| Formula | Functional | Ni-P bond length within the adsorbate [Å] | F-P bond length within the adsorbate [Å] |
|---|---|---|---|
| Ni(PF3)4 on the Ni/Si-terminated (111) surface of NiSi | rev-vdW-DF2 | 2.10 | 1.58 |